DFT results

CrFeGeSi in P2_1 (+0.5% isotropic strain within the (100) plane) was studied in PBEsol, where its density of states within about 0.2 eV of the Fermi level equals 0.864 states/eV per atom, its spin polarisation near the Fermi level equals -14.55 %, its largest spin moment on one atom equals 0.764 μB, its energy relative to the unstrained cell equals 0.616 meV/atom and its mean in-plane stress, positive in tension equals 1.895 GPa. Within LDA, CuFeSeTe in Pmm2 ((001)-plane biaxial strain: +1.6%, cell clamped out of plane) is found to have a net magnetic moment of 0.00 μB per atom. Within SevenNet-0+D3(BJ) (machine-learned potential), ordered CdS0.8Se0.2 in Imm2 is found to have a formation energy of -0.65 eV per atom. RhTe in P6_3mc was studied in PET-OMAD-S (machine-learned potential), where its bulk modulus equals 75 GPa. Within GW (G0W0 from PBE), KBiF4 in R-3m is found to have a calculated band gap of 7.27 eV. Within PBEsol, Cd2O4SnZn in P3m1 is found to have a density of 6.264 g/cm³, a mean distance to the nearest neighbour of 2.121 Å, a lattice constant a of 3.488 Å, a lattice constant c of 11.90 Å and a mean distance from the Sn site to its 4 nearest neighbours of 2.296 Å. Within PBEsol, ordered ZnSe0.5Te0.5 in P3m1 is found to have a lattice constant a of 4.135 Å, a lattice constant c of 6.796 Å, a density of 5.566 g/cm³ and a mean distance to the nearest neighbour of 2.491 Å. AlCu2Ni in Cmmm ((010)-plane biaxial strain: +3%, cell clamped out of plane) was studied in EAM (force field) (remark: doubtful: it relaxed to a cell whose proportions differ from the given one's by over 8%), where its energy relative to the unstrained cell equals 11.67 meV/atom and its mean in-plane stress, positive in tension equals 4.781 GPa. Within PET-OMat-S (machine-learned potential), B4Co2FeNi in Pm (uniaxial strain ε = +1% along [010]) is found to have a volume of 7.8 Å³ per atom. Within r2SCAN, Mg3CdO4 in Pm-3m (-1.5% biaxial strain in the (111) plane, other dimensions held) (remark: doubtful) is found to have a hole mass (harmonic mean over directions) of 0.714 m_e. CrSe2 in P6_3/mmc was studied in rVV10 (remark: without LO-TO splitting), where its highest zone-center phonon frequency equals 382 cm⁻¹. Within GFN1-xTB (tight binding), Ga2AlP2As in P3m1 is found to have an elastic constant C44 of 30.21 GPa. Within LDA, GeSc4Te7 in P-3m1 is found to have a calculated band gap of 0.35 eV. FeHfO6Sr2 in Fm-3m (-0.8% isotropic strain within the (001) plane) was studied in r2SCAN, where its density equals 7.049 g/cm³, its mean distance to the nearest neighbour equals 2.062 Å, its shortest distance from Fe to its first shell of neighbours equals 1.864 Å, its longest distance from Fe to its first shell of neighbours equals 1.884 Å and its strain normal to the (001) plane equals 0.345 %. In experiments on Al2O3 (α (sapphire), R-3c), the band gap is 8.8 eV. Within revPBE, Al2O3 in R3m is found to have a calculated smallest direct gap of 4.131 eV. RuW in P4/mmm was studied in PBEsol, where its density of states within about 0.2 eV of the Fermi level equals 0.987 states/eV per atom and its mean Fermi velocity equals 5.993 10⁵ m/s.